Simulation summary

crystal	space group	case	theory	remark	result
monoclinic nickel vanadium oxide NiV2O6	C2/m	-	r2SCAN+U	the magnetic order is undecided	magnetic moment 0.00 μB/atom
hexagonal delafossite AgFeO2	-	-	r2SCAN+U	-	modulus of rigidity (G) 41 GPa; Young's modulus E 112 GPa
orthorhombic intermetallic TaMo7	Immm	(001) surface	r²SCAN	-	surface energy σ 3.04 J m-2
trigonal CoAs2O6	P-31m	(10-12) surface	r²SCAN	-	valence band maximum below the vacuum level 6.33 eV
L21 ScCu2Al	-	-	r2SCAN, for the best-conducting or the mean polarisation	above a zero of ε1 at 0.94 eV that is too damped to count	ħω_p of the lowest plasmon (most conductive polarisation or polarisation average) 14.61 eV
Co-åkermanite (Ca2CoSi2O7)	-	-	r2SCAN+U	-	highest longitudinal piezoelectric charge constant 2.3 pC/N; maximum longitudinal piezoelectric constant e_33 0.09 C/m2; maximum e31,f 0.23 C/m2; piezoelectric d coefficient for hydrostatic loading 0.0 pC/N; largest shear piezoelectric strain constant 7.0 pC/N
Pu2C3-type Th2C3	-	-	r²SCAN	-	volume per atom 15.7 A^3/atom
ThCu4Al8	I4/mmm	-	r²SCAN	-	spin polarization P of the electric current (P < 0 for minority spin) 0.00 %; smallest principal plasma frequency 4.22 eV; ħω_p (largest principal component) 4.40 eV; product of bulk resistivity and electron mean free path 15.9 10⁻¹⁶ Ω m²; resistivity–mean free path product along the most favorable axis 14.3 10⁻¹⁶ Ω m²; resistivity scaling figure of merit ρ_0 × λ (worst axis) 16.9 10⁻¹⁶ Ω m²
Sc7In3	Immm	-	r2SCAN+rVV10	the magnetic order is undecided	magnetic moment 0.38 μB/atom
monoclinic In3Te2Se2	C2/m	-	r2SCAN+rVV10, for the best-conducting or the mean polarisation	above a zero of ε1 at 0.98 eV that is too damped to count	ħω_p of the lowest plasmon (most conductive polarisation or polarisation average) 14.99 eV
monoclinic gallium aluminum chloride GaAlCl4	P2_1/c	-	HSE06	-	magnetic moment 0.00 μB/atom
triclinic cesium manganese vanadium oxide Cs3Mn3V4O16	P-1	-	r2SCAN+U	the magnetic order is undecided	magnetic moment 0.46 μB/atom